First-principles data

1. HfTi2Te6, Al substituting for Ti in a sheet, 1 in 8: r²SCAN+rVV10 (remark: doubtful: it includes the strain energy of another functional's geometry) substitution energy 1.65 eV
2. orthorhombic PtSi2 (space group Pnnm, No. 58), gallium dopant on a silicon site, 1 in 16: r2SCAN meta-GGA substitution energy 0.15 eV